Compound	System	Method	Remark	Initial-state O 1s core-level binding energy shift relative to the O average in the defect-free film [eV]	Initial-state ΔBE(O 1s) vs. the same atom without the defect [eV]
a-InGaZnO4 obtained at a quenching rate of 270 K ps⁻¹	O atom (bonded to 2 In and 2 Zn; 2.64 Å from the defect) at interstitial H (charge +1; as a hydroxyl; nearest metals Ga at 2.4 Å, Zn at 2.5 Å, Zn at 2.6 Å, In at 2.9 Å and Zn at 2.9 Å)	r²SCAN	not checked against measurements; a learned potential made the glass; includes a lasting rearrangement of the glass; without the cell's charged background, about 0.2 eV higher per unit of positive charge; with the core hole its sign may differ	0.09	0.14